Computed values

At the PBE0-D3(BJ)//ωB97X-D3(BJ) level, the gas-phase dissociative ionization e⁻ + Ru(iPrCp)2 → Ru(iPrCp) + iPrCp⁺ (rearranged) + 2 e⁻ (remark: not checked against measurements) shows a thermochemical onset at 0 K of 12.91 eV.
According to B2GP-PLYP-D3(BJ)//ωB97X-D3(BJ), the gas-phase dissociative ionization e⁻ + ZnEt(NMe2) → ZnEt + NMe2⁺ + 2 e⁻ (remark: not checked against measurements; a ground state's spin is unsure; the ion is taken intact, though it has a lower isomer) has a thermochemical onset at 0 K of 11.73 eV.
According to B2GP-PLYP-D3(BJ)//ωB97X-D3(BJ), dissociative electron ionisation of isolated Mo(CO)2(NH3) (products: Mo(CO)2, NH3⁺, 2 e⁻) (remark: not checked against measurements; a ground state's spin is unsure) has a thermochemical onset at 0 K of 11.50 eV.
According to r2SCAN-D4//ωB97X-D3(BJ), the gas-phase dissociative electron attachment e⁻ + GeMe(NMe2) → GeMe + NMe2⁻ (remark: not checked against measurements) has a thermochemical onset at 0 K of 2.73 eV.
At the PBE0-D3(BJ)//ωB97X-D3(BJ) level, the gas-phase ion-pair formation e⁻ + HNEt2 → CH3CH2NHCH2⁺ + CH3⁻ + e⁻ (parent molecule: diethylamine) (remark: not checked against measurements) shows a thermochemical onset at 0 K of 9.22 eV.
At the r2SCAN-D4//ωB97X-D3(BJ) level, the gas-phase DI channel e⁻ + SrH2 → 2e⁻ + SrH⁺ + H (remark: not checked against measurements) shows a thermochemical onset at 0 K of 7.58 eV.
At the B2GP-PLYP-D3(BJ)//ωB97X-D3(BJ) level, dissociative electron ionisation of isolated Mo(CO)(PH3) (products: Mo(PH3), CO⁺, 2 e⁻) (remark: not checked against measurements; a ground state's spin is unsure; a species has a lower, rearranged form; the neutral has a lower form) shows a thermochemical onset at 0 K of 15.73 eV.
According to CCSD(T)//ωB97X-D3(BJ), the gas-phase dissociative electron attachment e⁻ + B(GeH3)Cl2 → BCl2⁻ + GeH3 (remark: not checked against measurements) has a thermochemical onset at 0 K of 2.05 eV.
At the B2GP-PLYP-D3(BJ)//ωB97X-D3(BJ) level, the gas-phase dissociative ionization e⁻ + BCl2(acac) → BCl2 + acac⁺ (rearranged) + 2 e⁻ (acac: acetylacetonato) (remark: not checked against measurements) shows a thermochemical onset at 0 K of 14.10 eV.
At the PBE0-D3(BJ)//ωB97X-D3(BJ) level, the gas-phase dissociative ionization e⁻ + EtCpH → EtCp + H⁺ + 2 e⁻ (parent molecule: 1-ethylcyclopentadiene) shows a thermochemical onset at 0 K of 16.91 eV.
According to ωB97M-V//ωB97X-D3(BJ), dissociative electron ionisation of isolated PH2(SiH3) (products: PH2, SiH3⁺, 2 e⁻) (remark: not checked against measurements) has a thermochemical onset at 0 K of 11.03 eV.
At the CCSD(T)//ωB97X-D3(BJ) level, dissociative electron capture by gaseous Ti(NH2)2 to form the Ti(NH2)⁻ anion and neutral NH2 (remark: not checked against measurements) shows a thermochemical onset at 0 K of 3.35 eV.
At the r2SCAN-D4//ωB97X-D3(BJ) level, the gas-phase dissociative electron attachment e⁻ + nBuOH → nBu⁻ + OH (parent molecule: 1-butanol) (remark: not checked against measurements) shows a thermochemical onset at 0 K of 3.87 eV.
At the PBE0-D3(BJ)//ωB97X-D3(BJ) level, ion-pair production in the gas phase (e + SiF3(SH) → SiF2(SH)⁺ + F⁻ + e) (remark: not checked against measurements) shows a thermochemical onset at 0 K of 11.37 eV.
At the ωB97M-V//ωB97X-D3(BJ) level, the gas-phase ion-pair formation e⁻ + SrCp2 → SrCp⁺ + Cp⁻ + e⁻ (remark: not checked against measurements) shows a thermochemical onset at 0 K of 6.90 eV.
According to PBE0-D3(BJ)//ωB97X-D3(BJ), the gas-phase dissociative ionization e⁻ + Cu(acac)(N2) → Cu(acac) + N2⁺ + 2 e⁻ (acac: acetylacetonato) (remark: not checked against measurements) has a thermochemical onset at 0 K of 16.56 eV.